We ran r2SCAN on In5 S7 Tl1 in P2₁/m and found that its modulus of rigidity is 23 GPa and its elastic modulus (E) is 59 GPa.